SnGe2N4 (R3m, No. 160), [1-100]–[11-20] shear strain: +3.6% | GLLB-SC (remark: doubtful) | hole mass (harmonic mean over directions): 1.171 m_e